First-principles data

formula & case & theory & remark & result \\
\hline
CH2CH2I adsorbed on Rh(111) precovered with 1.3 hfac per nm² & 1.57 nm² cell, hfac: hexafluoroacetylacetonate & rev-vdW-DF2 & an adsorbed state may be short-lived & d(C_ads–Rh_surf), shortest 2.11 Å; d(I_ads–Rh_surf), shortest 2.64 Å; intra-adsorbate C–H bond length 1.10 Å; adsorbate C–C bond length 1.49 Å; intra-adsorbate C–I bond length 2.25 Å \\
CO adsorbed on Al/Rh-terminated RhAl(110) precovered with 4.0 Cl per nm² & 1.01 nm² cell & rev-vdW-DF2 & - & d(C_ads–Rh_surf), shortest 1.89 Å; intra-adsorbate C–O bond length 1.15 Å \\